beta-Si3N4 in P63/m, Ge on N's site, charge 0, spin 1/2, on the N site with 3 Si at a mean 1.73 Å, about C3h symmetry, nucleus: N with 3 Si at 1.73 Å, 5.77 Å from the atom with the most spin, mean of 2 alike by PBEsol on HSE06 geometries (remark: this charge is never the stable one) => isotropic part of the nitrogen-14 hyperfine tensor 0.56 MHz, dipolar hyperfine coupling T of ¹⁴N (A∥ = A_iso + 2T) 0.28 MHz, ¹⁴N nuclear quadrupole coupling constant -2.14 MHz, site spin magnetisation (Voronoi-cell integration) 0.005 electrons